Ra2PdH4 (Cmc2_1, no. 36) by r2SCAN meta-GGA => net magnetization 0.0 μB per atom
MgPd5Se (P4/mmm, no. 123) by r2SCAN meta-GGA => resistivity ρ at 300 K 27 micro-ohm cm